DFT results

Crystal  Symmetry  System  Functional  Computed band gap [eV]  observed
Cd₄S₃Se  #156  -  WC+SOC  0.5  -
Ga2Al2NP3  Fmm2  -  HSE06+D3(BJ)  1.9  -
Al₂NP  #160  -3% biaxial strain in the (0001) plane  r2SCAN  0.0  -
NbW₃S₇Se  #156  +1.6% uniaxial strain along [11-20]  LAK  0.0  -
Rb₂TlBiCl₆  #225  -  HSE06@PBE  2.4  -
WMo₃Se₄Te₄  #156  -  rVV10  0.4  -
wurtzite cadmium selenide  -  -0.5% uniaxial strain along [0001]  PW91  0.5  unstrained CdSe (P63mc): band gap = 1.74 eV (300 K)
O3-NaCoO2  R-3m  -  GW (G0W0 from PBEsol)  1.7  -
WMo₃O₁₂  #6  -1.5% uniaxial strain along [100]  HSE06@PBE  2.7  -
Bi3GaSe3Te3  -  sheet  HSE06  1.0  -
VMo₂CrN₄  #187  +1.8% shear strain between [11-20] and [0001]  PBEsol  0.0  -
InAl₂As₃  #156  -  HSE06  1.6  -